| Compound | Space group | System | Theory | Remark | Result |
|---|---|---|---|---|---|
| RhCl(CO)* → RhCl* + CO* on Rh(211) with 5.6 CO/nm² preadsorbed | - | simulation cell of 1.07 nm² in the surface plane | harmonic transition-state theory on optB88-vdW//rev-vdW-DF2 | the same calculation in rev-vdW-DF2 missed its lab check on clean surfaces' barriers; the saddle has no imaginary mode on a rigid slab; the saddle is mainly another motion than the bond's breaking | log10 of the backward rate constant in s⁻¹ (300 °C, per site at unit coverages) 10.8 |
| Ni2Si | Pnma, orthorhombic | native nickel interstitial | RPBE + transition-state theory with r2SCAN vibrations | the same calculation in r2SCAN missed its lab check on diffusion in compounds | log10 of the defect's own diffusion coefficient in cm²/s at 300 °C (along b) -4.4 |
| diffusion of the pair of substitutional Mo and a vacancy on Al sites along the Σ3 (111)[1-10] symmetric tilt grain boundary in CsCl-type IrAl | - | - | DFT (PBEsol) | not checked against measurements; not relaxed in its magnetic state | segregation energy from the same defect in bulk IrAl (negative if bound) -0.83 eV |
| antiferrodistortive SrTiO3 | - | vacant titanium site, spin-polarized, total moment 1 μB at charge state -1 and 0 μB at charge state -2, not the lowest-energy structure but a metastable one at charge state -2 | r2SCAN + one-dimensional multiphonon theory with HSE06 coupling | one charge is never the lowest (negative U); depends on the cell's size; may include a distortion of the host itself; from an extrapolated curve; other routes probably dominate; depends on where the coupling is taken; such values missed their lab check badly, and real capture can be far faster | direct multiphonon capture cross-section at 300 K (hole capture at charge -2) 6.4e-17 cm² |
| β-Ga2O3 | C2/m, monoclinic | substitutional sodium impurity at the gallium site, gallium site having 6 oxygen neighbours, mean distance 2.00 Å, excess of spin-up over spin-down worth 1 μB at charge +1 and 0 μB at charge 0 | hybrid DFT (HSE06) | the carrier changes its orbital on the way; the host also self-traps holes; from an extrapolated curve; such barriers missed their lab check, and real ones can be far lower | classical capture barrier from the configuration-coordinate curves (hole capture at charge 0) 0.01 eV |
| hydroxylated m-HfO2(-111) slab with 2.3 singly coordinated and 2.3 bridge-bonded OH groups per nm² of surface | - | Cl atom (bonded to Nb; Cl-Nb 2.32 Å; one of 2 alike) of intact adsorbed NbCl5, surface coverage 0.76 nm⁻² | HSE06 ΔSCF on r2SCAN+rVV10 geometries | its lab check passed, but had no case like this; a bond of the surface opens | core-level Cl 2p3/2 binding energy (from the vacuum level of the adsorbate-free surface, calibrated to one measured line) 204.07 eV |
| TiSi2 | Cmcm, orthorhombic | interstitial bromine (Br_i) diffusion, resting configuration: Br on an Si site, Si pushed out, highest-energy saddle for in-plane (010) diffusion, Br bonded to 8 Si and 2 Ti, Si atoms shifted from lattice positions | DFT (r2SCAN) | - | shortest Br-Si distance 2.47 Å; shortest Br-Ti distance 2.50 Å; distance of Br from the nearest ideal Si site (a vacated one) 1.25 Å; length of Br's hop 2.03 Å |
| amorphous indium zinc oxide with an atomic In:Zn ratio of 1:3 | - | O atom (bonded to 3 In and 1 Zn; 3.65 Å from the defect) at an O vacancy holding one H (charge +1; as H on metal; the missing O was bonded to 1 In and 3 Zn; nearest metals In at 1.8 Å, Zn at 2.1 Å, Zn at 2.2 Å, Zn at 2.2 Å and In at 3.3 Å) | LAK on r2SCAN geometries | such values missed their lab check; a learned potential made the glass | quadrupole coupling C_Q of ¹⁷O -2.11 MHz |
| amorphous indium zinc oxide with an atomic In:Zn ratio of 1:1 | - | Zn atom (bonded to 6 O; 3.70 Å from the defect) at an O vacancy holding one H (charge -1; as H on metal; the missing O was bonded to 1 In and 3 Zn; nearest metals Zn at 2.2 Å, Zn at 2.2 Å, Zn at 2.2 Å, In at 2.3 Å and Zn at 2.7 Å) | LAK on r2SCAN geometries | such values missed their lab check; a learned potential made the glass; it may ionize in a larger cell; metals trap two of the electrons, and in HSE06 such forms are almost never as stable as charge +1 | quadrupole coupling C_Q of ⁶⁷Zn 9.6 MHz |
| amorphous indium zinc oxide with an atomic In:Zn ratio of 1:2 | - | In atom (with a share of the trapped electrons; neighbours O at 2.10, 2.14 and 2.15 Å; nearest metal Zn at 2.64 Å; 2.72 Å from the defect) at interstitial H (charge -1; as a hydroxyl; nearest metals Zn at 2.2 Å, Zn at 2.4 Å, Zn at 2.5 Å, In at 2.7 Å and In at 2.7 Å) | HSE06 ΔSCF on r2SCAN geometries | not checked against measurements; a learned potential made the glass; metals trap two of the electrons, and in HSE06 such forms are almost never as stable as charge +1; includes a lasting rearrangement of the glass; without the cell's charged background, about 0.2 eV higher per unit of positive charge | core-level In 3d binding-energy shift (relative to its element's mean in the defect-free film) -0.02 eV |
| Cl at the (11-24)[1-100] symmetric tilt grain boundary in hcp Ru | - | substituting for Ru, 1.55 solute atoms per nm² | PBEsol + Landauer transport | the same calculation in r2SCAN missed its lab check on pure metals' clean boundaries; may not be converged | specific resistance added to the clean boundary's 0.036 fΩ m²; specific resistance 0.777 fΩ m²; mean electron reflection probability 57.7 %; Landauer conductance per area 0.7422 ×10¹⁵ S/m² |
| interstitial H near the interface of HfSiO4 on Si(001) | - | 0.1 Å into the Si from interface 1, the upper (001) face of Si against HfSiO4, bonded to 1 O at charge +1, bonded to 1 Si at charge -1 | DFT (r2SCAN) | one site in one model; shallow levels aren't counted; includes a wider rearrangement of the stack; its depth differs with its charge | stable charge with the Fermi level at the VBM of Si 1 e; stable charge with the Fermi level at the CBM of Si -1 e |
| hydroxylated (0001) surface of α-Al2O3 at a bridging OH coverage of 15.3 nm⁻² | - | band of the symmetric Mo-F stretch of F bonded to Mo (one mode per cell) at the reacting site before the step O-H* + (O)2MoF4* → (O)3MoF3* + HF (earlier: MoF6 binds at O-H and loses F as HF, then the grafted group loses F as HF to another O-H), lateral cell size 1.4 nm² | DFT (PBEsol) | such values missed their lab check in r2SCAN+rVV10; less sure, as it couples to atoms that were held | harmonic wavenumber 608 cm-1 |
| Ir | Fm-3m, cubic | suspended (111)-oriented film, 5.12 nm in thickness,, 23 atomic layers thick, [1-21] transport direction, T = 300 K | PBEsol + non-self-consistent spin-orbit coupling on rescaled r2SCAN geometries | not checked against measurements | ballistic conductance per width 106 G₀/nm; ballistic conductance per cross-sectional area 1.61 ×10¹⁵ S/m²; ratio to the bulk's ballistic conductance per area 0.837; ratio to the bulk's conductivity (at the same constant relaxation time) 0.733 |
| a shorted capacitor of polar (Pca21) Hf0.5Zr0.5O2 (001) between Ti-ended TiN(111) electrodes | - | 8 cation planes thick, ordered alloy, rock-salt TiN strained to fit the film, single domain, polarization counted from cubic fluorite, with Sn in place of all the outermost cations at its top interface, polarized away from the top interface | PBEsol with a finer k-mesh on r2SCAN+rVV10 geometries | the same calculation in HSE06 missed its lab check; an interface reacted; the film became distorted at an interface | electron barrier (interface that the polarization points away from) 2.34 eV; electron barrier (interface that the polarization points toward) 0.52 eV; hole barrier (interface that the polarization points away from) 1.67 eV; hole barrier (interface that the polarization points toward) 3.50 eV |
| wurtzite Al0.67Sc0.33N(0001) film sandwiched between two Mo(110) electrodes under short-circuit boundary conditions | - | 8 cation planes thick, ordered alloy with zigzag chains of the rarer cation, bcc Mo strained to fit the film, abrupt single-domain model, with Ru in place of the metal of the electrode's first plane at its top interface, polarized away from the top interface | r2SCAN+rVV10 | the same calculation in HSE06 missed its lab check; an electrode reconstructed | electron barrier (interface that the polarization points away from) 1.59 eV; electron barrier (interface that the polarization points toward) 1.36 eV; hole barrier (interface that the polarization points away from) 1.66 eV; hole barrier (interface that the polarization points toward) 1.89 eV |
| antipolar o-ZrO2 (Pbca) with 12.5% Gd cation substitution compensated by 3.12% vacancies on the O sublattice | - | in-plane cell vectors of the polar phase's (001) plane scaled by +2% biaxial strain, own orientation of lowest energy, one special quasi-random Zr28Gd4O62 cell | DFT (PBEsol) | not checked against measurements | shortest edge of the pseudocubic cell 5.006 Å; middle edge of the pseudocubic cell 5.201 Å; longest edge of the pseudocubic cell 5.384 Å |
| CH3C(O)CHC(CH2)O adsorbed on Si-terminated IrSi(011) (axes b < a < c) precovered with 2.5 OH per nm² | - | simulation cell of 1.57 nm² in the surface plane | r2SCAN+rVV10//rev-vdW-DF2 | the same calculation in rev-vdW-DF2 missed its lab check on clean surfaces | formation energy (against CH4(g), H2O(g) and H2(g)) 3.87 eV; change in adsorption energy from the clean surface (positive if weaker) 0.13 eV |
| baddeleyite (ZrO2) | - | vacant oxygen site neighboring a substitutional niobium impurity at the zirconium site, charge -2, spin 1/2, on the O site with 4 Zr at a mean 2.21 Å, about C1 symmetry, nucleus: Nb with 6 O at 2.07 to 2.36 Å, part of the defect and with the most spin | r2SCAN on HSE06 geometries | transition-metal guests' couplings missed their lab check; much of the isotropic part may be the PAW potential's error; the PAW potential put a test molecule's isotropic part far off; the orbital term is left out, and may be large; in a test radical the isotropic part was over 25% off the all-electron value | isotropic ⁹³Nb hyperfine coupling a -168 MHz |
| RuTi | Pm-3m, cubic | Fe impurity, element-rich limits at μi = μi(pure element) or where a vacancy formation energy reaches zero, other compounds neglected | PBEsol on r2SCAN geometries | the same calculation in r2SCAN missed its lab check; this route is in doubt | equilibrium activation energy of diffusion by Ru vacancies, from its most stable site (Ru-rich) 7.10 eV; equilibrium activation energy of diffusion by Ti vacancies, from its most stable site (Ru-rich) 4.98 eV; equilibrium activation energy of diffusion by Ru vacancies, from its most stable site (Ti-rich) 5.35 eV; equilibrium activation energy of diffusion by Ti vacancies, from its most stable site (Ti-rich) 9.27 eV |
| O vacancy near the SiO2/polar-GaN interfaces | - | 3.0 Å into the amorphous SiO2 from interface 1, the Ga face, (0001), of GaN against SiO2, total charge 0, reaction: Si-Si + H2O → Si-OH + H-Si | HISS + transition-state theory with a kT/h prefactor | one path at one site in one model; may include a change elsewhere in the stack; not checked against measurements | log10 of the zero-point-corrected forward rate per second (at 125 °C) -0.3; log10 of the zero-point-corrected forward rate per second (at 400 °C) 5.3; log10 of the zero-point-corrected reverse rate per second (at 125 °C) -9.8; log10 of the zero-point-corrected reverse rate per second (at 400 °C) -0.3 |
| gas-phase ligand exchange between Cu(acac)2 and Al(C2H5)3 to give Cu(C2H5)(acac) and Al(C2H5)2(acac) | - | acac: acetylacetonate | r2SCAN-D4//ωB97X-D3(BJ) | not checked against measurements; a far lower saddle may exist | transition-state enthalpy at 298 K (relative to the separated reactants, doublet path, step 1 of 2) -23.7 kJ/mol |
| interstitial H near the interface of SiO2 on relaxed Si0.25Ge0.75(001) | - | 1.5 Å into the amorphous SiO2 from interface 2, bonded to 1 O at charge +1, bonded to 1 Si at charge -1, Fermi level at the VBM of Si0.25Ge0.75, against H2 molecules | DFT (r2SCAN) | one site in one model; not checked against measurements | formation energy (charge +1) 1.27 eV |
| atomic chlorine on the aluminum/cobalt-terminated (110) face of CoAl precovered with cobalt at 17.6 atoms/nm² | - | simulation cell of 0.91 nm² in the surface plane | RPBE//rev-vdW-DF2 | the same calculation in rev-vdW-DF2 missed its lab check on clean surfaces; may include the slab's own magnetism | adsorption energy (negative if bound) -3.39 eV; change in adsorption energy from the clean surface (positive if weaker) -0.15 eV |
| α-cristobalite SiO2(101) with 4.9 single silanols per nm² | - | band of the rock of CH2 bonded to C and N (mixed with the skeletal bend at CH2 bonded to two C; the 4th highest in wavenumber of 4 such; one mode per cell) at the reacting site after the step O-H* + SiMe3(NC4H8) → O-SiMe2(NC4H8)* + CH4, 1.6 nm² cell | rev-vdW-DF2 | not checked against measurements; the product may have lower forms | infrared intensity (per cell, field normal to the surface) 0.1 km/mol |
| N vacancy decorated with 2 H atoms in the interfacial region of Si2N2O on Si(001) | - | in the silicon, 0.2 Å away from interface 1 | DFT (r2SCAN) | one site in one model; the passivant doesn't stay bonded at the defect; not checked against measurements | binding energy (positive if bound) relative to 2 separate atoms of interstitial H 4.5 Å into the amorphous Si2N2O (Fermi level at mid-gap of Si) -0.75 eV |
| one Se atom on free-standing monolayer h-BN with a four-atom hole (one B and its three neighbours) | - | where it lands | r2SCAN+rVV10 | - | harmonic wavenumber of the guest with the sheet held still (highest mode) 260 cm-1; harmonic wavenumber of the guest with the sheet held still (2nd highest mode) 250 cm-1; harmonic wavenumber of the guest with the sheet held still (3rd highest mode) 106 cm-1 |
| Rh at the Σ3 (112)[1-10] symmetric tilt grain boundary of bcc Mo | - | Mo-site substitution at the site of greatest compression, GB area per solute 0.73 nm² | DFT (r2SCAN) | this method missed its lab check | segregation energy from a substitutional site in bulk Mo (negative if bound) -0.13 eV |
| bismuth cluster (n = 2) on a bare InP(110) substrate | - | lowest-energy structure found, unreacted with the surface | rev-vdW-DF2 | the same calculation in r2SCAN+rVV10 missed its lab check | binding energy per atom against isolated adatoms (positive if bound) 0.25 eV; energy to detach one atom as an isolated adatom 0.50 eV; binding energy per atom against free atoms (positive if bound) 2.36 eV |
| Ge | Fd-3m, cubic | ordered substitutional alloy with Bi occupying 1/16 of the Ge sites, charge-neutral Ge15Bi cell with F-43m symmetry, under [111] uniaxial tensile stress, remaining stresses zero | DFT (r2SCAN) | - | true tensile stress (at 1% tensile strain) 0.77 GPa; true tensile stress (at 2.5% tensile strain) 2.13 GPa; true tensile stress (at 5% tensile strain) 4.50 GPa; true tensile stress (at 7.5% tensile strain) 6.66 GPa; true tensile stress (at 10% tensile strain) 8.59 GPa; true tensile stress (at 11.2% tensile strain) 9.33 GPa |
| pre-reactive complex for the protonolysis reaction RuClF4 + HCl → RuCl2F3 + HF in the gas phase | - | S = 3/2 | ωB97X-D3(BJ) | - | H-F distance (bond that the reaction forms) 2.48 Å; H-F Mayer bond order (bond that the reaction forms) 0.00 |
| wurtzite AlN | P63mc, hexagonal | vacant nitrogen site neighboring a substitutional gallium impurity at the aluminum site, spin state with total moment 1 μB for defect charge +2 and 0 μB for defect charge +1 | DD-r2SCAN | - | transition level above valence band (+2/+1) 1.42 eV; transition level below conduction band (+2/+1) 5.23 eV |